First-principles data

Formula, Space group, Functional, Formation energy referenced to the P2/c phases of TiCl₄ and TiBr₄ [meV atom⁻¹]
TiBr2Cl2, P2, PBE+D3(BJ), 2.240